Computed values

crystal, symmetry, system, theory, remark, result
orthorhombic strontium scandium aluminum sulfide (Sr₂ScAlS₅), "Cmc2₁, no. 36", -, r2SCAN, -, Raman shift Δν̃ of the most intense peak 330 cm^-1; strongest Raman peak area as % of total spectral area 17; absolute Raman scattering efficiency of the strongest line 170 ×10⁻⁹ per cm per sr; total Raman scattering efficiency S 1000 ×10⁻⁹ per cm per sr; mean ε∞ 5.09
cubic zinc beryllium selenide (Zn₃BeSe₄), "P4̄3m, no. 215", -, r2SCAN, signs depend on the cell's orientation, clamped-ion electro-optic coefficient r41 -1.54 pm/V
monoclinic KYbSiS₄, "P2₁, no. 4", T = 300 K, r2SCAN, -, phononic part of the thermal conductivity 1.0 W m-1 K-1; lattice thermal conductivity κ_pure of isotopically pure material 1.0 W m-1 K-1; lattice thermal conductivity at a crystallite size of 100 nm 0.79 W m-1 K-1; lattice thermal diffusivity αL 0.70 mm²/s; CV/V 1.49 MJ/(m³ K); heat-capacity-weighted anharmonic linewidth (% of frequency) 3.2
orthorhombic titanium sulfide (TiS₅), "Cmcm, no. 63", -, r²SCAN+SOC, "The undoped crystal's own electrons and holes change the coefficient by 10 μV/K or more up to 10¹⁹ per cm³ at 300 K, up to 10¹⁹ at 600 K and up to 10²⁰ at 900 K, and the second set's often at heavier doping and lower temperature too. Those values, of which some even have their sign reversed, hang on the gap, and on giving electrons and holes the same relaxation time. r2SCAN usually makes a gap too narrow. HSE06 gives these bands a gap of 0.06 eV", Seebeck coefficient S of the undoped material at 300 K -8 μV K⁻¹; Seebeck coefficient S of the undoped material at 600 K -13 μV K⁻¹; Seebeck coefficient S of the undoped material at 900 K -8 μV K⁻¹
monoclinic Mn₂TeS₆, "C2/m, no. 12", T = 600 K, r²SCAN+rVV10, -, 50% thermal conductivity accumulation frequency at 100 nm grain size 71 cm^-1; 90% thermal conductivity accumulation frequency at 100 nm grain size 156 cm^-1
triclinic MgSb₂F₁₂, "P1̄, no. 2", n-type carriers, r²SCAN+SOC, -, "S (900 K, doping 1e+18 cm⁻³) -608 μV K⁻¹; S (900 K, doping 1e+19 cm⁻³) -411 μV K⁻¹; S (900 K, doping 1e+20 cm⁻³) -220 μV K⁻¹; S (900 K, doping 1e+21 cm⁻³) -68 μV K⁻¹"
monoclinic Er(SeO₃)F, "P2₁/c, no. 14", T = 300 K, r2SCAN, -, "intragrain lattice thermal conductivity along a for a grain size of 100 nm 2.5 W m-1 K-1; single-grain lattice thermal conductivity κl (b axis, 100 nm grain) 2.0 W m-1 K-1; κL along c in a single 100 nm grain 2.0 W m-1 K-1"
orthorhombic Ba₃GeO₄, "Pmn2₁, no. 31", n-type carriers, r²SCAN+SOC, -, "S (300 K, doping 1e+18 cm⁻³) -586 μV K⁻¹; S (300 K, doping 1e+19 cm⁻³) -390 μV K⁻¹; S (300 K, doping 1e+20 cm⁻³) -204 μV K⁻¹; S (300 K, doping 1e+21 cm⁻³) -79 μV K⁻¹"
monoclinic Ba₂GaSbO, "P2₁/m, no. 11", T = 300 K, r²SCAN+rVV10, -, percentage ratio of third-order to harmonic forces under classical thermal sampling 21; percentage contribution of four-phonon processes to the scattering of heat-carrying phonons 8; percentage contribution of tunneling to thermal conductivity 3
monoclinic Sr₂BiSbO₆, "C2/m, no. 12", n-type carriers, r²SCAN+SOC, -, "S (900 K, doping 1e+18 cm⁻³) -648 μV K⁻¹; S (900 K, doping 1e+19 cm⁻³) -451 μV K⁻¹; S (900 K, doping 1e+20 cm⁻³) -265 μV K⁻¹; S (900 K, doping 1e+21 cm⁻³) -121 μV K⁻¹"
tetragonal Ag₂MgSiTe₄, "I4̄2m, no. 121", -, HSE06+SOC, -, Seebeck coefficient along a at zero doping and T = 600 K -505 μV K⁻¹; Seebeck coefficient along a at zero doping and T = 900 K -269 μV K⁻¹; intrinsic Scc(600 K) -398 μV K⁻¹; intrinsic Scc(900 K) -71 μV K⁻¹
rhombohedral Li₂ZrTeO₆, "R3, no. 146", -, r2SCAN, -, highest polar LO phonon frequency 831 cm^-1